PET-MAD-S 1.6 (machine-learned potential) run on Ti2Pt3 [Immm] finished: volume = 15.4 Å³/atom
WC run on cubic Ag3TlZrS4 [No. 215], on the lattice of Ag3TlTiS4 finished: hole mass (harmonic mean over directions) = 0.754 m_e
MACE-MPA-0 (machine-learned potential) run on monoclinic HgPb2SnTe4 [No. 10] finished: volume = 33.0 Å³/atom
DFT-LDA run on orthorhombic MgAg3 [No. 59] (remark: doubtful: it includes the strain energy of another functional's geometry) finished: formation energy = -0.17 eV/atom
HSE12 run on β-As2Te3 [No. 166], +2.25% biaxial strain in the (0001) plane, other dimensions held finished: computed smallest direct gap = 0.510 eV; vs experimental value: unstrained As2Te3 (C2/m): band gap = 1.0 eV (298 K)
PET-OMAD-S (machine-learned potential) run on tetragonal In5N3As2 [No. 139] finished: volume = 17.5 Å³/atom
GGA-PBEsol run on orthorhombic Y2Sc2InN5 [No. 44] finished: onset of strong absorption (10 per μm) = 1.672 eV, reflectance at 589 nm = 33.17 %, refractive index at 589 nm = 3.480, extinction coefficient at 589 nm = 0.871, refractive index at 193 nm = 2.396, extinction coefficient at 193 nm = 1.820
r2SCAN+SOC run on orthorhombic Ag2ZnAlTe4 [No. 40] (remark: doubtful: it includes the strain energy of another functional's geometry) finished: formation energy = -0.32 eV/atom
HSEsol run on V2Sn3Se10 [C2/m] finished: largest spin moment on one atom = 1.733 μB
r2SCAN+rVV10 run on monoclinic ordered MoTe1.25S0.75 [No. 8] finished: lattice constant a = 28.08 Å, lattice constant b = 3.395 Å, lattice constant c = 5.838 Å, density = 6.749 g/cm³, mean distance to the nearest neighbour = 2.534 Å, β of the conventional cell = 98.70 °
PBEsol+SOC run on Sm6O6TeS2 [P-31m] finished: net magnetic moment = 1.99 μB/atom
HSE06 hybrid DFT run on tetragonal YAgSe2 [No. 113] finished: computed band gap = 1.89 eV
PET-OMat-S+D3(BJ) (machine-learned potential) run on monoclinic TiSn2PtSe8 [No. 10] (remark: doubtful: it relaxed to a cell whose proportions differ from the given one's by over 8%) finished: lowest optical phonon at the zone centre (negative if imaginary) = -72.14 cm⁻¹
MS-PBEl run on Au5Zn3 [P4/mmm], +1.5% biaxial strain in the (001) plane finished: density of states within about 0.2 eV of the Fermi level = 0.235 states/eV per atom
SG4 run on rhombohedral Sc4PtNi2Al [No. 166], -1.5% biaxial strain in the (0001) plane finished: density of states within about 0.2 eV of the Fermi level = 0.689 states/eV per atom, energy relative to the unstrained cell = 4.946 meV/atom, mean in-plane stress, positive in tension = -3.091 GPa
r2SCAN meta-GGA run on tetragonal KBe4As3 [No. 123] finished: lattice constant a = 3.766 Å, lattice constant c = 9.830 Å, density = 3.571 g/cm³, mean distance to the nearest neighbour = 2.420 Å
GGA-PBEsol run on LaOs2Ge2 [I4/mmm] (remark: without LO-TO splitting) finished: highest zone-center phonon frequency = 265 cm-1
HSE06 hybrid DFT run on tetragonal BaSrYTaO6 [No. 82] (remark: doubtful) finished: mean electron effective mass = 0.78 m_e
GGA-PBEsol run on tetragonal DyCu2Ga2 [No. 139] finished: net magnetic moment = 0.97 μB/atom
r2SCAN meta-GGA run on monoclinic Pb2YNbO6 [No. 12], +1.6% biaxial strain in the (001) plane finished: energy relative to the unstrained cell = 4.425 meV/atom, mean in-plane stress, positive in tension = 3.152 GPa
MACE-MPA-0 (machine-learned potential) run on tetragonal YAuAg [No. 107] (remark: without LO-TO splitting) finished: highest zone-center phonon frequency = 153 cm-1
rVV10 run on orthorhombic C2HCl5 [No. 62] finished: mean electron effective mass = 2.02 m_e
HLE17 run on trigonal Ga3Al3P4As2 [No. 156] finished: computed smallest direct gap = 1.915 eV
rVV10 run on monoclinic C6H4BrNO [No. 4], at 2 GPa (remark: without LO-TO splitting) finished: highest zone-center phonon frequency = 3170 cm-1
r2SCAN meta-GGA run on CoPO [P213] finished: hole mass (harmonic mean over directions) = 2.392 m_e, shear modulus (Hill average) = 115.5 GPa, Young's modulus (Hill average) = 286.1 GPa, elastic constant C11 = 407.8 GPa, elastic constant C12 = 69.83 GPa
v2-sregTM run on Hf4ZrMn5 [P4/mmm], no spin finished: density of states within about 0.4 eV of the Fermi level = 1.496 states/eV per atom
LAK run on CrPd3 [I4/mmm], at 7.5 GPa finished: density of states within about 0.2 eV of the Fermi level = 1.125 states/eV per atom, spin polarisation near the Fermi level = 65.25 %, largest spin moment on one atom = 3.445 μB
GGA-PBEsol run on tetragonal KRb3Li4Te4 [No. 107], -0.5% biaxial strain in the (001) plane finished: energy relative to the unstrained cell = 0.164 meV/atom, mean in-plane stress, positive in tension = -0.176 GPa
MACE-MPA-0 (machine-learned potential) run on Zr8Ag4Zn3Hg [Immm] (remark: without LO-TO splitting) finished: highest zone-center phonon frequency = 191 cm-1
r2SCAN meta-GGA run on tetragonal ZrRhAu [No. 107] finished: volume = 17.6 Å³/atom
r2SCAN meta-GGA run on tetragonal Ta8Co2AlGa [No. 89], -3% biaxial strain in the (001) plane, other dimensions held finished: density of states within about 0.4 eV of the Fermi level = 0.696 states/eV per atom, energy relative to the unstrained cell = 49.40 meV/atom, mean in-plane stress, positive in tension = -17.26 GPa
SCAN+rVV10 run on Cu3SbSe4 [Pc] (remark: doubtful: it includes the strain energy of another functional's geometry) finished: formation energy = -0.13 eV/atom; vs experimental value: Cu3SbSe4 (I-42m): formation enthalpy = -178.6 kJ/mol (298 K, EMF)